Calculated properties

## trigonal Al₁₀MoW in P312, no. 149, -1% axial strain in the [1-100] direction
DFT (PBE) results
volume: 15 Å³/atom

## rhombohedral Ge₉Sn in R3m, no. 160
DFT (LDA) results
volume: 23 Å³/atom